[HSE06] PtZnCuO₄ in Imma: calculated smallest direct band-gap energy E_g,dir = 2.89 eV, calculated E_g (with SOC) = 2.93 eV
[HSE06] RhFeNa₄O₆ in C2: calculated smallest direct band-gap energy E_g,dir = 1.22 eV
[HSE06] Ce₂Tl₃RbS₆ in C2/m: calculated smallest direct band-gap energy E_g,dir = 1.36 eV, calculated E_g (with SOC) = 1.13 eV, calculated direct band gap with SOC = 1.25 eV
[HSE06] RbTeF₅ in Pnma: calculated smallest direct band-gap energy E_g,dir = 6.65 eV, calculated E_g (with SOC) = 6.55 eV, calculated direct band gap with SOC = 6.57 eV
[HSE06] SrO₂ in Immm: calculated smallest direct band-gap energy E_g,dir = 4.35 eV, calculated E_g (with SOC) = 4.21 eV
[HSE06] Na3Sc2TiS6 in C2/m: calculated smallest direct band-gap energy E_g,dir = 1.95 eV
[HSE06] Be₂K₂Si₆O₁₅ in Cmc2₁: calculated smallest direct band-gap energy E_g,dir = 6.85 eV, calculated E_g (with SOC) = 6.65 eV
[HSE06] chalcopyrite InLiTe₂ in I-42d: calculated smallest direct band-gap energy E_g,dir = 2.32 eV, calculated E_g (with SOC) = 2.02 eV, calculated direct band gap with SOC = 2.02 eV [experimental value: band gap = 1.5 eV (tetragonal, direct), band gap = 1.46 eV (chalcopyrite)]
[r²SCAN+U+rVV10] CdCo2Br6 in C2/m: calculated smallest direct band-gap energy E_g,dir = 2.79 eV
[HSE06] InRb₂HCl₆ in Cm: calculated smallest direct band-gap energy E_g,dir = 4.86 eV, calculated E_g (with SOC) = 4.79 eV
[HSE06] C₂₀H₁₈N₂O₆ in P-1: calculated smallest direct band-gap energy E_g,dir = 0.83 eV, calculated E_g (with SOC) = 0.73 eV
[HSE06] Gd(SO4)Cl in P21/c: calculated smallest direct band-gap energy E_g,dir = 6.12 eV
[HSE06] MoMg₂CaN₄ in Pmn2₁: calculated smallest direct band-gap energy E_g,dir = 4.29 eV, calculated E_g (with SOC) = 4.11 eV
[HSE06] C₁₅H₁₂ClN₃O₅ in P2₁: calculated smallest direct band-gap energy E_g,dir = 2.38 eV, calculated E_g (with SOC) = 2.38 eV
[HSE06] K2PdTe2 in Immm: calculated smallest direct band-gap energy E_g,dir = 1.93 eV, calculated E_g (with SOC) = 0.78 eV, calculated direct band gap with SOC = 1.85 eV
[r2SCAN] Sr2CdO2Cl2 in C2/m: calculated smallest direct band-gap energy E_g,dir = 4.14 eV